DFT results

Within PBE, monoclinic AlCrO2(OH)2 (Pc, No. 7) is found to have a mass density of 3.57 g cm⁻³ and a cohesive energy of the solid of 5.01 eV atom⁻¹.
Within r²SCAN, cubic Th3Ni3Bi4 (I-43d, No. 220) is found to have a mass density of 12.06 g cm⁻³, a decomposition energy (negative if stable) of -124 meV/atom and a cohesive energy of the solid of 4.81 eV atom⁻¹.
cubic Yb4Ir7Sb6 (Im-3m, No. 229) was studied in PBE, where its mass density equals 13.61 g cm⁻³, its decomposition energy (negative if stable) equals 11 meV/atom, its cohesive energy of the solid equals 4.95 eV atom⁻¹ and its D(E_F) equals 1.24 per eV per atom.
rhombohedral IrTeBr (R-3, No. 148) (no spin) was studied in r2SCAN+rVV10, where its mass density equals 8.96 g cm⁻³ and its cohesive energy of the solid equals 4.15 eV atom⁻¹.
tetragonal LiMnCrF6 (P42nm, No. 102) was studied in r2SCAN+U, where its mass density equals 3.67 g cm⁻³ and its decomposition energy (negative if stable) equals 8 meV/atom. In the lab, LiMnCrF6 (trigonal, P321) shows a density of 3.698 g/cm³ (X-ray density).
orthorhombic CuGe2P3 (Imm2, No. 44) was studied in r²SCAN, where its mass density equals 4.37 g cm⁻³, its decomposition energy (negative if stable) equals 5 meV/atom and its cohesive energy of the solid equals 3.77 eV atom⁻¹. When CuGe2P3 (phase not stated) is measured, the density is 4.318 g/cm³.
tetragonal Ti3ReCu (I4mm, No. 107) was studied in r²SCAN, where its mass density equals 8.61 g cm⁻³, its cohesive energy of the solid equals 5.33 eV atom⁻¹ and its D(E_F) equals 1.06 per eV per atom.
tetragonal Li5PSe (P4/mmm, No. 123) was studied in r²SCAN, where its mass density equals 2.26 g cm⁻³, its decomposition energy (negative if stable) equals 57 meV/atom and its cohesive energy of the solid equals 2.99 eV atom⁻¹.
NaCl-type lanthanum monoxide was studied in r²SCAN, where its mass density equals 7.54 g cm⁻³, its decomposition energy (negative if stable) equals 13 meV/atom, its cohesive energy of the solid equals 6.44 eV atom⁻¹ and its D(E_F) equals 0.52 per eV per atom.
cubic La2AgIn (Fm-3m, No. 225) was studied in PBE, where its mass density equals 6.93 g cm⁻³, its decomposition energy (negative if stable) equals 9 meV/atom, its cohesive energy of the solid equals 3.71 eV atom⁻¹ and its D(E_F) equals 1.15 per eV per atom.
cubic LiBeN (P213, No. 198) was studied in PBE, where its mass density equals 2.12 g cm⁻³, its decomposition energy (negative if stable) equals 46 meV/atom and its cohesive energy of the solid equals 4.36 eV atom⁻¹.
CuPt-ordered In2SbAs (R3m) was studied in PBE, where its mass density equals 5.36 g cm⁻³, its decomposition energy (negative if stable) equals 25 meV/atom, its cohesive energy of the solid equals 2.73 eV atom⁻¹ and its D(E_F) equals 0.031 per eV per atom.
FeO(OH)·2H2O (P21) was studied in r2SCAN+rVV10, where its mass density equals 2.50 g cm⁻³ and its cohesive energy of the solid equals 3.98 eV atom⁻¹.
Within r²SCAN, trigonal BeAl2C2 (P-3m1, No. 164) is found to have a mass density of 2.93 g cm⁻³, a decomposition energy (negative if stable) of 419 meV/atom and a cohesive energy of the solid of 5.06 eV atom⁻¹.
Within r²SCAN, monoclinic WRu3Ga2 (C2/m, No. 12) is found to have a mass density of 12.41 g cm⁻³, a decomposition energy (negative if stable) of -11 meV/atom, a cohesive energy of the solid of 5.73 eV atom⁻¹ and a D(E_F) of 0.064 per eV per atom.
Within r2SCAN+U+rVV10, rhombohedral VTcF6 (R-3, No. 148) is found to have a mass density of 4.31 g cm⁻³ and a decomposition energy (negative if stable) of -5 meV/atom.
Within r2SCAN+rVV10, hexagonal NaNbSe2 (P-6m2, No. 187) is found to have a mass density of 5.60 g cm⁻³, a decomposition energy (negative if stable) of 31 meV/atom and a cohesive energy of the solid of 4.50 eV atom⁻¹.
Within r²SCAN, trigonal BiAs2Te3I3 (P31m, No. 157) is found to have a mass density of 5.67 g cm⁻³, a decomposition energy (negative if stable) of 15 meV/atom and a cohesive energy of the solid of 2.29 eV atom⁻¹.
Within r²SCAN, Ti2AuZn (I4/mmm) is found to have a mass density of 9.22 g cm⁻³, a decomposition energy (negative if stable) of 12 meV/atom, a cohesive energy of the solid of 3.94 eV atom⁻¹ and a D(E_F) of 0.58 per eV per atom.
GeS (R3m) was studied in r2SCAN+rVV10, where its mass density equals 4.23 g cm⁻³ and its cohesive energy of the solid equals 3.77 eV atom⁻¹. When GeS (Pnma) is measured, the cohesive energy is 3.71 eV per atom (heats of formation). When GeS (amorphous) is measured, the density is 3.31 g/cm³.
Within r²SCAN, rhombohedral La2TiVO6 (R-3, No. 148) is found to have a mass density of 6.43 g cm⁻³, a decomposition energy (negative if stable) of 7 meV/atom and a cohesive energy of the solid of 6.87 eV atom⁻¹.
tetragonal K3Zn6Sb4As2 (I4/mmm, No. 139) was studied in r2SCAN+rVV10, where its mass density equals 4.98 g cm⁻³, its decomposition energy (negative if stable) equals 10 meV/atom, its cohesive energy of the solid equals 2.38 eV atom⁻¹ and its D(E_F) equals 0.18 per eV per atom.
tetragonal K2CoZrO4 (I-4, No. 82) was studied in r2SCAN+U, where its mass density equals 3.58 g cm⁻³ and its decomposition energy (negative if stable) equals 56 meV/atom.
Within r2SCAN+U, cubic CdFeIn4O8 (F-43m, No. 216) is found to have a mass density of 6.66 g cm⁻³ and a decomposition energy (negative if stable) of 27 meV/atom.